First-principles data

r2SCAN gives Ru in Fm-3m (in shear on (001) along [100], other stresses relaxed) (remark: past the first instability in r2SCAN) a distance between the Ru-Ru neighbours that the load stretches most (at 7% shear strain) of 2.782 Å, a distance between the Ru-Ru neighbours that the load stretches most (at 10.5% shear strain) of 2.844 Å, a distance between the Ru-Ru neighbours that the load stretches most (at 14% shear strain) of 2.909 Å, a distance between the Ru-Ru neighbours that the load stretches most (at 17.5% shear strain) of 2.977 Å, a distance between the Ru-Ru neighbours that the load stretches most (at 21% shear strain) of 3.051 Å and a distance between the Ru-Ru neighbours that the load stretches most (at 21.9% shear strain) of 3.071 Å.
PBEsol on HSE06 geometries gives Li on Mg's site next to Na on Mg's site in MgO in Fm-3m (charge 0, spin 1, about C2v symmetry, nucleus: Mg with 6 O at 2.02 to 2.14 Å, 2.14 Å from the atom with the most spin, mean of 2 alike) (remark: HSE06, which gave the structure, may spread the hole too far) a quadrupole coupling eQVzz/h of ²⁵Mg of 0.75 MHz and a net spin on the atom (in its Voronoi cell) of 0.003 electrons.
rev-vdW-DF2 predicts that the band of the C-N stretch of N bonded to C and Mo (mixed with the rock of CH3 bonded to C; skeletal bend at C bonded to three C and N; the lower in wavenumber of 2 such; one mode per cell) at the reacting site after the step N-H* + Mo(NtBu)2(NMe2)2 → N-Mo(NtBu)2(NMe2)* + HNMe2 on β-Si3N4(0001) with 6.0 NH2 and 6.0 NH per nm² (1.5 nm² cell) (remark: such values missed their lab check in r2SCAN+rVV10; the product may have lower forms) has a harmonic wavenumber of 1177 cm-1.
harmonic transition-state theory on RPBE//rev-vdW-DF2 gives the reaction SiH3Cl* → SiH2Cl* + H* on Si-terminated C54-TiSi2(111) precovered with 8.8 Br per nm² (1.36 nm² cell) (remark: the layer has a lower arrangement that the search missed; the barrier may be too high, as the path starts above the reactants' lowest state; the surface itself rearranges; counts from the reactant's rearranged layer; the top may be too high, as its layer is in a higher form than the reactant's; the search may have missed a lower arrangement of the layer; may include a further rebuilding of the surface; the layer is metastable) a log10 of the reaction probability per collision from the gas (300 °C, if the layer doesn't block it) of -29.4.
HSE06 on r²SCAN geometries predicts that an O atom (bonded to 3 In; to 3 In and 1 Ga without the defect; 1.97 Å from the defect) at an O vacancy (charge +2; the missing O was bonded to 2 In and 1 Ga; nearest metals Ga at 2.1 Å, In at 2.2 Å, In at 2.3 Å, In at 3.2 Å and Zn at 3.3 Å) in amorphous In-Ga-Zn oxide (In:Ga:Zn = 3:1:1) (remark: such values missed their lab check; a learned potential made the glass; includes a lasting rearrangement of the glass) has a quadrupole coupling C_Q of ¹⁷O of 5.08 MHz.
PBEsol on HSE06 geometries predicts that the Vac_{B}-C_{N} associate in h-boron nitride (at the measured lattice, charge -1, spin 1/2, about C1 symmetry, nucleus: N with 2 B at 1.47 to 1.59 Å and 1 C at 1.59 Å, 1.59 Å from the atom with the most spin) (remark: a lower, rearranged state exists) has an isotropic ¹⁴N hyperfine coupling a of -2.23 MHz, an axial ¹⁴N hyperfine coupling b (A∥ = a + 2b) of 3.89 MHz, a quadrupole coupling eQVzz/h of ¹⁴N of 3.17 MHz and a net spin on the atom (in its Voronoi cell) of 0.065 electrons.
r²SCAN on r²SCAN+rVV10 geometries predicts that an N atom (bonded to 2 C and W; accepting an H bond from O) of intact adsorbed W(NtBu)2(NMe2)2 on a-Al₂O₃ with OH coverage of 7.2 nm⁻² (θ = 0.45 nm⁻²) (remark: one small patch, and a learned potential made the glass; the surface is metastable, as it has a lower form; at best metastable, as a reacted form is lower) has a Bader charge of N (ground state) of -1.23 e, a Bader charge of N (with the core hole, counting its charge) of -1.17 e and an adsorbate's gain of Bader electrons with the core hole (which overstates the charge transfer) of 0.11.
r²SCAN on HSE06 geometries gives the Hᵢ-Ta_{Zr} associate in baddeleyite (zirconium oxide) (charge state -1, total spin 1/2, approximate point group C1) a net spin on all the H atoms of 0.00 electrons, a net spin on all the O atoms of 0.23 electrons, a net spin on all the Ta atoms of 0.62 electrons and a net spin on all the Zr atoms of 0.15 electrons.